First-principles data

Hf0.25Zr0.75O2 + 12.5 at.% Sc (cation basis), orthorhombic Pbca, antipolar, with 3.12% of O sites empty to balance the dopant charge, stress-free, one quasi-random Zr21Hf7Sc4O62 cell
functional: r2SCAN+rVV10
effective coordination number of Sc: 6.4
mean bond distance of Sc to its bonded neighbours: 2.140 angstrom
effective coordination number of Zr: 6.6
mean bond distance of Zr to its bonded neighbours: 2.141 angstrom
effective coordination number of Hf: 6.6
mean bond distance of Hf to its bonded neighbours: 2.121 angstrom